Formula  Space group  Functional  Result
triclinic C13H8ClNO3  No. 2  HSE06  calculated min. direct gap 2.87 eV; calculated band gap with SOC 2.87 eV
monoclinic CuMg2Ta2O8  No. 15  HSE06  calculated min. direct gap 3.53 eV; calculated band gap with SOC 3.52 eV
monoclinic Ag2NCl3  No. 12  HSE06  calculated min. direct gap 0.57 eV; calculated band gap with SOC 0.44 eV; calculated minimum vertical band gap in the presence of SOC 0.56 eV
orthorhombic Sr2MgAs2  No. 36  GW (G0W0@r2SCAN)  calculated min. direct gap 2.26 eV; quasiparticle weight at the valence band maximum 0.76; spectral weight of the quasiparticle peak at the CBM 0.79; calculated band gap with SOC 2.20 eV; calculated minimum vertical band gap in the presence of SOC 2.20 eV